formula & space group & case & theory & remark & maximum stable charge state [e] & lowest value of q among the stable charge states [e] \\
\hline
ZnInGaO4 & R3m & Cd on In's site & DD-RSH-CAM & this method missed its lab check & 1 & -1 \\